DFT results

Ac₄SeS₃Br₄ (space group I4̄2m); HSE (remark: doubtful: it includes the strain energy of another functional's geometry); energy of mixing from AcSBr and AcSeBr in the P4/nmm structure 3.915 meV/atom
Ac₄Se₃SBr₄ (space group I4̄2m); r2SCAN-L (remark: doubtful: it includes the strain energy of another functional's geometry); energy of mixing from AcSBr and AcSeBr in the P4/nmm structure 3.804 meV/atom